NaSi2N3 [No. 36] by r2SCAN → elastic stiffness constant C44 142 GPa, elastic stiffness constant C55 96.5 GPa, elastic stiffness constant C66 98.5 GPa
Hf9In2Ga [No. 123] by r2SCAN → formation enthalpy -0.20 eV atom⁻¹
Li2CeS3 [C2/c] by HSE06 → calculated minimum direct band gap 2.20 eV, calculated SOC-corrected band gap 1.93 eV, calculated smallest direct gap including spin–orbit coupling (SOC) 2.07 eV
Er3Si3O10F [No. 14] by r2SCAN → energy separation ΔE to the next valence band 0.00 eV
HfPd7 [I4/mmm] by r2SCAN → CIELAB lightness 83, CIELAB a* -4, CIELAB b* (+ yellow, − blue) 3, C* 5
Ag2Pd3Se6 [No. 12] by r2SCAN → interband imaginary permittivity ε″ at 0.5 eV 57, interband imaginary permittivity ε″ at 0.75 eV 36, interband imaginary permittivity ε″ at 1 eV 46, interband imaginary permittivity ε″ at 1.25 eV 31, interband imaginary permittivity ε″ at 1.5 eV 25, interband imaginary permittivity ε″ at 2 eV 18
Bi2Ge2S5 [No. 164] by r2SCAN+rVV10 → occupation n_3p per S atom 4.6, sulfur 3p band centre (filled states only, valence band top at zero) -3.08 eV
C6H4AgNO2 [No. 14] by r2SCAN+rVV10 shifted to the HSE06 gap → long-wavelength refractive index 1.87, high-frequency dielectric constant ε_∞ 3.49, refractive index at a wavelength of 589 nm 1.92, zero-frequency electronic birefringence Δn(0) 0.324, 589 nm birefringence 0.358, Abbe number 24
Cu2ZnSiTe2Se2 [No. 5] by r2SCAN → mean Bader atomic volume of copper 15.9 Å3, mean Bader atomic volume of zinc 16.1 Å3, mean Bader atomic volume of silicon 13.6 Å3, mean Bader atomic volume of tellurium 35.0 Å3, mean Bader atomic volume of selenium 29.3 Å3
Li2PaF7 [No. 15] by r2SCAN with spin–orbit coupling → valence-band spin splitting Δ_v 0.00 meV, valence-band spin-splitting coefficient α 0.00 eV Å, conduction-electron spin splitting 0.00 meV, spin-splitting strength α in the conduction band 0.00 eV Å
Sr4Mg3Ag [No. 123] by r2SCAN → zz component of the Ag electric-field-gradient tensor in its principal axis system -2.03 ×10²¹ V/m², EFG asymmetry parameter η at the Ag site 0.00
RbSn3As3 [No. 62] by r2SCAN+rVV10 → energy separation ΔE to the next valence band 0.17 eV